DFT results

Si-I, substitutional Al atom paired with an interstitial Cr atom (Al<sub>Si</sub>–Cr<sub>i</sub>), charge 0, spin 5/2, about C3v symmetry, nucleus: Si with 3 Si at 2.34 to 2.39 Å, 1 Al at 2.48 Å and 1 Cr at 2.73 Å, 2.73 Å from the atom with the most spin, mean of 3 alike by DD-PBE0 on HSE06 geometries => atomic spin population (Voronoi partitioning) 0.066 electrons
4H-SiC in P63mc, P on Si's site next to a vacancy of Si, 4H polytype, charge -1, spin 1, on the hexagonal site of Si and the quasi-cubic site of Si, about Cs symmetry, nucleus: Si with 4 C at 1.83 to 1.90 Å, 1.83 Å from the atom with the most spin, mean of 2 alike by r2SCAN on HSE06 geometries => atomic spin population (Voronoi partitioning) 0.003 electrons